Calculated properties

PBE run on La2CoFeO6 (space group R-3) finished: magnetic moment per atom = 0.0 μB/atom
r²SCAN run on IrNb2Ta3B2 (space group #38) finished: magnetic moment per atom = 0.0 μB/atom